Calculated properties

Sc2ZnAl (Fm-3m), neutral Zn-on-Al antisite, 32-atom cell by DFT-PBEsol → mean outward NN displacement Δr around the defect -0.034 Å, largest host-atom relaxation distance 0.034 Å
SnSi4C3Ge2 (P3m1), neutral Ge vacancy (3-fold site), 30-atom cell by DFT-r2SCAN → mean outward NN displacement Δr around the defect -0.428 Å, largest host-atom relaxation distance 0.464 Å